Computed values

phosphorus segregated at the Mo(110)∥Ti(0001) coincidence interface, 1.05 nm² of interface per solute atom, supercell with 15:14 surface cells, rotation angle 0.4°, in-plane strains in Ti of 1.4% and -0.6% / DFT-r2SCAN (remark: not checked against measurements; an idealized interface, with no sites tried inside the Ti; the partner has distorted; the host has moments that may be an artifact) / free-surface segregation energy from a substitutional site in bulk Mo (negative if bound) (solute on the Mo fracture surface) -2.48 eV
interstitial O in amorphous In-Ga-Zn oxide (In:Ga:Zn = 5:1:6), at a site where it rests at charge 0 as a peroxide ion, with O bonded to Zn at 1.97 Å, Zn at 1.99 Å, and O bonded to In at 2.15 Å, In at 2.24 Å / HSE06 (relaxed in HSE06) (remark: a learned potential made the glass; not checked against measurements, and a related check on crystals missed; the RPA puts such levels lower in energy; one site in one model; includes a lasting rearrangement of the glass) / transition level below conduction band (0/-2) 0.63 eV
tetragonal SrTiO3, cadmium on the titanium site (Cd_Ti), total spin moment of 1 μB in the -1 charge state and 0 μB in the -2 charge state / DFT-r2SCAN (remark: one charge is never the lowest (negative U); one charge would lose its carrier to a band; depends on the cell's size; may include a distortion of the host itself; such barriers missed their lab check, and real ones can be far lower) / classical capture barrier from the configuration-coordinate curves (electron capture at charge -1) 0.90 eV
hydroxylated m-HfO2(-111) with terminal and bridging OH coverages of 2.3 and 2.3 nm⁻², surface Hf atom (bonded to 6 O, and to Br of the adsorbate; 1.6 Å below the adsorbate-free surface's top heavy atom; one of 3 alike) beside reacted SiBr4 (split into Br3Si (on Hf and O) and Br (on Hf)), adsorbed at a surface density of 0.76 × 10¹⁴ per cm² / HSE06 ΔSCF on r2SCAN+rVV10 geometries (remark: its lab check passed, but had no case like this; other products may be lower; less sure for a transition metal in a compound) / core-level Hf 4f7/2 binding-energy shift (relative to the substrate's own line) 0.31 eV
dissociation of adsorbed NiCl2 into adsorbed NiCl and Cl on the Ni-covered, Si-terminated NiSi2(111) surface (15.6 Ni nm⁻²), surface cell area 1.15 nm² / r2SCAN+rVV10//rev-vdW-DF2 (remark: the same calculation in rev-vdW-DF2 missed its lab check on clean surfaces' barriers; the clean surface's value is doubtful) / energy of the transition state less that on the clean surface, both relative to the gas -0.22 eV
a single Co adatom on Mo(110) with Pb in a quarter of its top layer / DFT-PBEsol (remark: the same calculation in r2SCAN+rVV10 missed its lab check on metal adatoms; the adatom is metastable, as it's lower once it enters or rearranges the surface; the added element's arrangement is assumed) / adsorption energy from the free atom (negative if bound) -4.659 eV
sublimation 1/2 Ti2(C5Me5)2F6(s) → TiC10F3H15(g), 6 formula units per primitive cell of the P21/c molecular crystal / rev-vdW-DF2 (remark: this method missed its lab check on differences between like compounds; this functional's sublimation energies depend on the pseudopotentials) / static sublimation energy (no vibrations) 100.6 kJ/mol / sublimation enthalpy at 298 K (estimated as the static energy minus 2RT) 95.7 kJ/mol
rock salt MgO, antimony on the magnesium site (Sb_Mg), defect charge -1, carrier-phonon scattering not included / r2SCAN + T-matrix and Boltzmann transport (remark: this method missed its lab check on dopants that give free carriers; the defect's scattering is probably a little low; may not be converged in the phonon mesh) / lattice thermal conductivity at 300 K (1e17 defects/cm³) 53.5 W/(m K) / lattice thermal conductivity at 300 K (1e18 defects/cm³) 51.8 W/(m K) / lattice thermal conductivity at 300 K (1e19 defects/cm³) 44.7 W/(m K) / lattice thermal conductivity at 300 K (1e20 defects/cm³) 24.4 W/(m K) / lattice thermal conductivity at 300 K (1e21 defects/cm³) 6.47 W/(m K)
3C-SiC, rhodium on the silicon site (Rh_Si), total spin moment of 0 μB in the +1 charge state and 1 μB in the 0 charge state / DFT-HSE06 / mass-weighted displacement ΔQ between the charge states (+1/0) 0.73 amu^½ Å / largest displacement of an atom between the charge states (+1/0) 0.06 Å
amorphous Ga-Zn oxide (Ga:Zn = 1:1), Zn atom (bonded to 4 O; to 5 O without the defect; 2.61 Å from the defect) at an O vacancy (charge +2; the missing O was bonded to 2 Ga and 2 Zn; nearest metals Ga at 1.8 Å, Ga at 2.0 Å, Zn at 2.1 Å, Zn at 2.6 Å and Zn at 3.4 Å) / LAK on r2SCAN geometries (remark: such values missed their lab check; a learned potential made the glass) / quadrupole coupling C_Q of ⁶⁷Zn 22.6 MHz
hexagonal GaN, magnesium–beryllium complex (Mg_Ga–Be_Ga), total spin moment of 0 μB in the 0 charge state and 1 μB in the -1 charge state / DFT-r2SCAN (remark: one charge is never the lowest (negative U); the spin is unsure; one vibration describes it poorly; one charge would lose its carrier to a band; from an extrapolated curve; such values missed their lab check) / Huang Rhys factor (charge 0, from the geometry of charge -1) 3.5 / Huang Rhys factor (charge -1, from the geometry of charge 0) 64
carbon-doped oxide (SiCOH) with one CH3 per Si (amorphous Si22C22O33H66 model), one NO molecule, deepest energy well in a single cell, centered 2.36 Å from the closest atom of the undisturbed matrix, with a closest contact of 2.67 Å between O and H / r2SCAN+rVV10 (remark: not checked against measurements; the glass is a bond-switching model; the search can miss sites where the gas takes an electron or reacts) / solution energy (from the free gas, negative if bound) -0.30 eV / zero-point correction to the solution energy 0.03 eV